With DFT-r2SCAN, we obtain for Si on Hf's site next to interstitial N in monoclinic HfO2 (P21/c) (charge +3) a Bader charge of O (mean over 2 atoms 1.9 Å from the defect's centre) of -0.82 e, a Bader charge of O (one atom 2.0 Å from the defect's centre, the lower in value of 2 sorts there) of -1.49 e, a Bader charge of O (one atom 2.0 Å from the defect's centre, the higher in value of 2 sorts there) of -0.81 e, a Bader charge of O (mean over 2 atoms 2.1 Å from the defect's centre) of -1.48 e, a Bader charge of O (one atom 2.2 Å from the defect's centre) of -1.48 e and a Bader charge of Hf (mean over 2 atoms 3.4 Å from the defect's centre) of 2.66 e.

With DFT-r2SCAN, we obtain for the Ge_{Si}–N_{O} pair in quartz (SiO2) (P3_221) (defect charge of -1) a Bader charge of O (one atom 2.2 Å from the defect's centre) of -1.49 e, a Bader charge of Si (one atom 2.2 Å from the defect's centre) of 3.20 e, a Bader charge of O (mean over 2 atoms 2.3 Å from the defect's centre) of -1.49 e, a Bader charge of O (one atom 3.0 Å from the defect's centre) of -1.64 e, a Bader charge of Si (one atom 3.1 Å from the defect's centre) of 3.25 e and a Bader charge of O (one atom 3.2 Å from the defect's centre) of -1.63 e.

With DFT-r2SCAN, we obtain for Hf_{Al} in alpha-Al2O3 (charge +1, atom: O with 3 Al at 1.85 to 2.02 Å and 1 Hf at 1.97 Å, 2.0 Å from the defect) a Bader charge of O (ground state) of -1.54 e and a change in the Bader charge of O (from the perfect crystal) of 0.13 e.

Calculations on an O atom (in F4HOW; bonded to H and W, and to Ga of the surface) of the adsorbed product of the step O-WF5* + H2O → O-WF4(OH)* + HF (earlier: WF6 binds at O-H and loses F as HF) on amorphous InGaZnO4 with 6.9 OH per nm² (coverage 0.86 per nm²) with r2SCAN on r2SCAN+rVV10 geometries (remark: one small patch, and a learned potential made the glass; the surface is metastable, as it has a lower form; the product may have lower forms) yield a Bader charge of O (ground state) of -1.23 e, a Bader charge of O (with the core hole, counting its charge) of -0.81 e and an adsorbate's gain of Bader electrons with the core hole (which overstates the charge transfer) of 0.26.

Calculations on a surface O atom (bonded to Si; accepting an H bond from O; 0.1 Å above the adsorbate-free surface's top heavy atom) beside reacted 1,3-dimethylimidazol-2-ylidene (turned into C5H9N2 (with H from the slab, with no bond to the surface)) on Si(100)(2×1) with 0.5 ML OH and 0.5 ML H paired on each dimer, with OH confined to one side of the row (at a coverage of 0.85/nm²) with r2SCAN on r2SCAN+rVV10 geometries (remark: other products may be lower) yield a Bader charge of O (ground state) of -1.52 e and a Bader charge of O (with the core hole, counting its charge) of -0.89 e.

Calculations on Va_{O} in monoclinic Ga2O3 (charge 0, on the O site with 3 Ga at 1.84 to 1.94 Å, atom: O with 3 Ga at 1.84 to 1.96 Å, 2.8 Å from the defect) with DFT-r2SCAN (remark: the vacancy's electrons may be shared out unevenly) yield a Bader charge of O (ground state) of -1.29 e and a change in the Bader charge of O (from the perfect crystal) of 0.01 e.

With DFT-r2SCAN, we obtain for Al on Zr's site next to interstitial H in HfZrO4 (Pc) (polar orthorhombic phase, Hf and Zr in alternate (001) planes, charge -2, atom: O with 1 Al at 2.00 Å, 2 Hf at 2.10 to 2.24 Å and 1 Zr at 2.39 Å, 2.0 Å from the defect) a Bader charge of O (ground state) of -1.42 e and a change in the Bader charge of O (from the perfect crystal) of -0.08 e.

With r2SCAN on r2SCAN+rVV10 geometries, we obtain for an O atom (in C2H3O2; bonded to C, and to Zr of the surface; one of 2 alike) of reacted acetic acid (split into C2H3O2 (on Zr) and H (on O)) on clean monoclinic ZrO2(-111) slab (at a coverage of 0.75/nm²) (remark: other products may be lower) a Bader charge of O (ground state) of -1.28 e, a Bader charge of O (with the core hole, counting its charge) of -0.75 e and an adsorbate's gain of Bader electrons with the core hole (which overstates the charge transfer) of 0.20.

Calculations on an O atom (in C5MoO5; bonded to C and Mo) of reacted Mo(CO)6 (split into C5MoO5 (on Al and Ru) and CO (on Al and Ru)) on bare RuAl(110) (coverage 1.00 per nm²) with r2SCAN on r2SCAN+rVV10 geometries (remark: other products may be lower) yield a Bader charge of O (ground state) of -1.16 e, a Bader charge of O (with the core hole, counting its charge) of -0.75 e and an adsorbate's gain of Bader electrons with the core hole (which overstates the charge transfer) of 0.98.

With DFT-r2SCAN, we obtain for interstitial oxygen diffusion in TiN (Fm-3m) (at the highest-energy saddle point for 3D diffusion, O coordinated by 1 N and 3 Ti) a Bader charge of O of -0.99 e and a Bader volume of O of 7.7 Å³.

With r2SCAN on r2SCAN+rVV10 geometries, we obtain for a surface O atom (bonded to 3 Ru, and to Ti of the adsorbate; 0.4 Å above the adsorbate-free surface's top heavy atom; one of 2 alike) beside the adsorbed product of the step TiCl4 → TiCl3* + Cl* on Ru(0001) surface with a 1/4 ML p(2×2) oxygen adlayer in hcp hollow sites (at a coverage of 0.99/nm²) (remark: the product may have lower forms) a Bader charge of O (ground state) of -1.01 e, a Bader charge of O (with the core hole, counting its charge) of -0.72 e and a range of the initial-state O 1s shifts over the like atoms (highest less lowest) of 0.25 eV.

With DFT-r2SCAN, we obtain for Va_{In} in c-In2O3 (defect charge -3, at the In position coordinated by 6 oxygen atoms at 2.18 Å) a Bader charge of O (mean over 6 atoms 2.5 Å from the defect's centre) of -1.26 e, a Bader charge of In (mean over 6 atoms 3.3 Å from the defect's centre) of 1.93 e and a Bader charge of In (mean over 4 atoms 3.8 Å from the defect's centre) of 1.92 e.

Calculations on an O atom (in ClMoO2; bonded to Mo) of the adsorbed product of the step MoO2Cl2 → MoO2Cl* + Cl* on bare Pd(111) surface (at a coverage of 0.95/nm²) with r2SCAN on r2SCAN+rVV10 geometries (remark: the product may have lower forms) yield a Bader charge of O (ground state) of -0.79 e, a Bader charge of O (with the core hole, counting its charge) of -0.58 e and an adsorbate's gain of Bader electrons with the core hole (which overstates the charge transfer) of 0.83.

With DFT-r2SCAN, we obtain for F_{O} in wurtzite ZnO (charge +1, atom: O with 4 Zn at 1.93 to 1.99 Å, 3.2 Å from the defect) a Bader charge of O (ground state) of -1.27 e and a change in the Bader charge of O (from the perfect crystal) of 0.00 e.